First-principles data

With DFT (r2SCAN), we obtain for a free-standing 0.66 nm thick (110) film of Os2Al3 (I4/mmm) (3 atomic layers) (remark: not checked against measurements) an excess energy over the bulk crystal (0 K) of 0.607 eV/atom and an excess energy per nominal surface area (0 K) of 2.35 J/m².